Calculated properties

r²SCAN run on AuSc3N (Pm-3m) finished: energy of formation = -1.3 eV/atom
r²SCAN run on PdIrSb (P21/m) finished: energy of formation = -0.3 eV/atom
r²SCAN run on CmZnAsO (P4/nmm) finished: energy of formation = -1.9 eV/atom
r²SCAN run on GaCuCoTa (F-43m) finished: energy of formation = -0.1 eV/atom
r²SCAN run on In11Pt6La5 (Cmmm) finished: energy of formation = -0.9 eV/atom
r²SCAN run on Nb5GaSi2 (I4/mcm) finished: energy of formation = -0.7 eV/atom
r²SCAN run on Rb4YAc3O8 (R-3m) finished: energy of formation = -2.8 eV/atom
r²SCAN run on LiZnPO4·H2O (Pca21) finished: energy of formation = -1.9 eV/atom
r²SCAN run on CuZrMg (P-62m) finished: energy of formation = -0.1 eV/atom
r²SCAN run on BiAu2Cu2 (P4/mbm) finished: energy of formation = 0.1 eV/atom
r²SCAN run on PdTbSb (P63/mmc) finished: energy of formation = -1.1 eV/atom
r²SCAN run on Sn4CuNi3Sr2 (P-4m2) finished: energy of formation = -0.4 eV/atom